DFT results

HSE06 hybrid DFT gives Fe(i) in beta-Si3N4 (charge +2, spin 2, about Ci symmetry, nucleus: N with 3 Si at 1.76 to 1.78 Å and 1 Fe at 2.38 Å, 2.38 Å from the atom with the most spin, mean of 6 alike) a smallest-magnitude principal value of the ¹⁴N hyperfine tensor of 1.64 MHz, a nitrogen-14 hyperfine interaction tensor eigenvalue with the middle absolute value of 1.74 MHz, an A(¹⁴N) principal value (largest in magnitude) of 4.07 MHz and a part of the ¹⁴N hyperfine constant a_iso due to core-electron spin polarization of -0.43 MHz.
rev-vdW-DF2 gives the reaction hfac* + NH3* → Hhfac* + NH2* on Rh(111) (Hhfac: hexafluoroacetylacetone (enol), hfac: hexafluoroacetylacetonate) a N-H bond length in the transition state (breaking bond) of 2.20 angstrom, a TS O···H distance (bond formation) of 1.00 angstrom, an abs(ν_imag) at the TS, rigid slab of 121 1/cm, a net adsorbate charge at the transition state from Bader analysis of -0.96 e and a zero-point energy correction to the forward activation energy of -0.07 eV.
RPBE//rev-vdW-DF2 gives an adlayer of chd on Ir(211) (1.82 nm² cell, chd: 1,3-cyclohexadiene) (remark: not checked against measurements) an average chemisorption or physisorption energy per adsorbate at 3.8 per nm², negative if bound of -0.02 eV.
harmonic transition-state theory on rev-vdW-DF2 gives CH3F* dissociation to CH3* + F* on the TiN(100) surface exposing both N and Ti (remark: this method missed its lab check on barriers) a log10(kf/s⁻¹) at 200 °C of 6.9, a log10(kf/s⁻¹) at 300 °C of 8.0, a log10(kf/s⁻¹) at 400 °C of 8.8, a lg(k_rev/s⁻¹) at 300 °C, site-normalised, unit coverages of -7.8 and a log10 γ at 300 °C, γ = reaction probability per gas-surface collision of -4.0.